{"formula": "Bi2SeS2", "sg": "Pnma", "xc": "DFT-PBEsol", "remark": "doubtful: the cell and its end members may not have kept one structure", "energy of mixing from Bi2Se3 and Bi2S3 in the Pnma structure [meV/atom]": 0.475}